## VCo$_{2}$Ga in Fm$\bar{3}$m, point defect Ir$_\text{Co}$, doped with 6.25% iridium
r²SCAN results
unit cell dimension a: 5.747 Å
mean distance between the dopant and its 8 nearest neighbours: 2.549 Å
lattice volume change on a per-atom basis: 1.534 %

## La$_{3}$InO$_{6}$ in Cmc2$_{1}$, point defect As$_\text{O}$ (site 4 of 4), 1 out of 24
HSE06 results
unit cell dimension a: 9.558 Å
b: 12.06 Å
length of lattice vector c: 5.894 Å
mean shortest interatomic distance from the doping site: 2.589 Å
lattice volume change on a per-atom basis: 3.767 %

## Ti$_{3}$GaC in Pm$\bar{3}$m
r²SCAN results
unit cell dimension a: 4.146 Å

## Ba5Bi3 in P63/mcm, Cs substituting for Ba (14-fold site), 1 in 20
r²SCAN results
unit cell dimension a: 10.35 Å
length of lattice vector c: 7.905 Å
mean distance between the dopant and its 14 nearest neighbours: 4.056 Å
lattice volume change on a per-atom basis: 0.651 %

## BeZnSi2As4 in I-4, Hg substituting for Zn, 1 in 4
r²SCAN results
unit cell dimension a: 5.501 Å
length of lattice vector c: 10.84 Å
mean distance between the dopant and its 4 nearest neighbours: 2.564 Å
lattice volume change on a per-atom basis: 1.518 %

## beta-copper(II) orthovanadate, point defect Bi$_\text{Cu}$ (site 1 of 2), 1 out of 6
r²SCAN results
remark: not the ground state
unit cell dimension a: 6.349 Å
b: 8.227 Å
length of lattice vector c: 6.453 Å
mean distance between the dopant and its 4 nearest neighbours: 2.280 Å
lattice volume change on a per-atom basis: 4.340 %

## dimanganese boride (Mn$_{2}$B) in I4/mcm, point defect O$_\text{B}$, doped with 25% oxygen
r²SCAN results
unit cell dimension a: 5.079 Å
length of lattice vector c: 4.129 Å
mean distance between the dopant and its 10 nearest neighbours: 2.300 Å
lattice volume change on a per-atom basis: 3.808 %

## In$_{3}$P$_{2}$Sb in Cmc2$_{1}$
HSE06 results
unit cell dimension a: 4.312 Å
b: 22.46 Å
length of lattice vector c: 7.072 Å
crystallographic density D$_{x}$: 5.122 g/cm³
average nearest-neighbor distance ⟨d$_{NN}$⟩: 2.598 Å
minimum nearest-neighbour distance: 2.558 Å

## TaCu, film with its surfaces parallel to the (101) planes, ≈10-Å-thick layer, film plane {221} in the underlying cubic frame
PBEsol results
unit cell dimension a: 2.781 Å
b: 8.052 Å
average nearest-neighbor distance ⟨d$_{NN}$⟩: 2.583 Å
height difference Δz between the highest and lowest atoms: 9.380 Å

## Co$_{5}$Ag$_{2}$Cu in P3m1, point defect Cd$_\text{Ag}$ (next to 6 Ag and 6 Co), doped with 12.5% cadmium
PBEsol results
unit cell dimension a: 2.588 Å
length of lattice vector c: 16.94 Å
mean distance between the dopant and its 12 nearest neighbours: 2.674 Å
lattice volume change on a per-atom basis: 0.391 %

## SrIr$_{2}$In$_{9}$ in P6/mmm
r²SCAN results
unit cell dimension a: 8.926 Å
length of lattice vector c: 4.251 Å

## HfCl$_{2}$Br$_{2}$ in P2/c
r2SCAN+D3(BJ) results
remark: doubtful: two programs disagree under rev-vdW-DF2
unit cell dimension a: 6.299 Å
b: 7.920 Å

## FePdNi$_{3}$ in P$\bar{1}$
r²SCAN results
unit cell dimension a: 4.412 Å
b: 5.175 Å
length of lattice vector c: 5.645 Å
crystallographic density D$_{x}$: 9.526 g/cm³
average nearest-neighbor distance ⟨d$_{NN}$⟩: 2.466 Å
average distance d$_{avg}$ from Ni to the 12 nearest atoms: 2.551 Å

## Ga$_{8}$P$_{2}$As$_{5}$Sb in Pm, point defect Zn$_\text{Ga}$ (site 5 of 8), 1 out of 16
r²SCAN results
unit cell dimension a: 6.952 Å
b: 3.953 Å
length of lattice vector c: 13.23 Å
mean distance between the dopant and its 4 nearest neighbours: 2.425 Å
lattice volume change on a per-atom basis: -0.398 %

## LaAg$_{8}$Zn$_{4}$ in C2/m
r²SCAN results
unit cell dimension a: 10.76 Å
b: 9.408 Å
length of lattice vector c: 5.211 Å

## CuBS2 in I-42d, Co substituting for B, 1 in 10
r²SCAN results
unit cell dimension a: 5.004 Å
length of lattice vector c: 9.197 Å
mean distance between the dopant and its 4 nearest neighbours: 2.189 Å
lattice volume change on a per-atom basis: 2.379 %

## Sc$_{2}$AgCd in Pmma
r²SCAN results
unit cell dimension a: 4.930 Å
b: 3.446 Å
length of lattice vector c: 9.847 Å
crystallographic density D$_{x}$: 6.159 g/cm³
average nearest-neighbor distance ⟨d$_{NN}$⟩: 2.955 Å
average distance d$_{avg}$ from Cd to the 14 nearest atoms: 3.225 Å

## Pd$_{3}$ZnIn$_{2}$ in P4/mmm, point defect Ni$_\text{Pd}$ (next to 4 In, 6 Pd and 4 Zn), 1 out of 12
r²SCAN results
unit cell dimension a: 3.156 Å
length of lattice vector c: 9.700 Å
mean distance between the dopant and its 14 nearest neighbours: 2.880 Å
lattice volume change on a per-atom basis: -1.072 %

## SrMn$_{2}$Ge$_{2}$ in I4/mmm, point defect Al$_\text{Ge}$, 1 out of 10
r²SCAN results
unit cell dimension a: 4.337 Å
length of lattice vector c: 11.18 Å
mean distance between the dopant and its 4 nearest neighbours: 2.608 Å
lattice volume change on a per-atom basis: 0.529 %

## Zr$_{4}$NiSn in P4/mcc
r²SCAN results
unit cell dimension a: 6.692 Å
length of lattice vector c: 5.593 Å

## InGa$_{3}$P$_{3}$Sb in P3m1, point defect Ge$_\text{Ga}$ (next to 1 P and 3 Sb), 1 out of 12
r²SCAN results
unit cell dimension a: 4.055 Å
length of lattice vector c: 13.37 Å
mean distance between the dopant and its 4 nearest neighbours: 2.551 Å
lattice volume change on a per-atom basis: 0.426 %

## CdZnGeO$_{4}$ in Imma, point defect Hg$_\text{Zn}$, 1 out of 4
r²SCAN results
unit cell dimension a: 5.966 Å
b: 6.154 Å
length of lattice vector c: 9.069 Å
mean distance between the dopant and its 6 nearest neighbours: 2.334 Å
lattice volume change on a per-atom basis: 2.941 %

## BaAgCrTe$_{3}$ in P2$_{1}$/m
PBEsol results
unit cell dimension a: 8.075 Å
b: 4.274 Å
length of lattice vector c: 9.993 Å
crystallographic density D$_{x}$: 6.853 g/cm³
average nearest-neighbor distance ⟨d$_{NN}$⟩: 2.859 Å
conventional unit-cell parameter β: 107.2 deg

## Zr$_{5}$Zn in P4/mmm, point defect In$_\text{Zn}$, doped with 11.1% indium
r²SCAN results
unit cell dimension a: 3.250 Å
length of lattice vector c: 12.48 Å
mean distance between the dopant and its 12 nearest neighbours: 3.083 Å
lattice volume change on a per-atom basis: 0.740 %

## Sc$_{6}$IrO$_{12}$ in R$\bar{3}$
r²SCAN results
unit cell dimension a: 9.236 Å
length of lattice vector c: 8.725 Å

## CaPtAs in P-6m2, Sr substituting for Ca, 25% Sr
r²SCAN results
unit cell dimension a: 4.239 Å
length of lattice vector c: 4.247 Å
mean distance between the dopant and its 12 nearest neighbours: 3.253 Å
lattice volume change on a per-atom basis: 2.925 %

## ScCu$_{2}$Si in Cmcm, point defect Sb$_\text{Si}$, 1 out of 8
r²SCAN results
unit cell dimension a: 3.890 Å
b: 9.551 Å
length of lattice vector c: 6.385 Å
mean distance between the dopant and its 9 nearest neighbours: 2.695 Å
lattice volume change on a per-atom basis: 2.350 %

## LuCu$_{6}$O$_{8}$ in I4/mmm, point defect N$_\text{O}$, 1 out of 16
r²SCAN results
unit cell dimension a: 6.483 Å
length of lattice vector c: 9.169 Å
mean distance between the dopant and its 3 nearest neighbours: 1.871 Å
lattice volume change on a per-atom basis: -0.155 %

## Hf$_{2}$ZrNi$_{2}$Si$_{3}$ in C2/m, point defect Ga$_\text{Si}$ (next to 1 Hf, 3 Ni, 1 Si and 4 Zr), doped with 8.33% gallium
r²SCAN results
unit cell dimension a: 9.815 Å
b: 3.852 Å
length of lattice vector c: 12.96 Å
mean distance between the dopant and its 9 nearest neighbours: 2.660 Å
lattice volume change on a per-atom basis: 0.610 %

## dititanium carbide (Ti$_{2}$C) in I4$_{1}$/amd
PBEsol results
unit cell dimension a: 6.050 Å
length of lattice vector c: 8.536 Å

## tin carbide (SnC) in P3m1
r²SCAN results
unit cell dimension a: 3.569 Å
length of lattice vector c: 14.59 Å

## SbVS$_{4}$ in P2/m
r2SCAN+D3(BJ) results
unit cell dimension a: 6.152 Å
b: 3.471 Å
length of lattice vector c: 6.275 Å
crystallographic density D$_{x}$: 3.961 g/cm³
average nearest-neighbor distance ⟨d$_{NN}$⟩: 2.399 Å
conventional unit-cell parameter β: 109.7 deg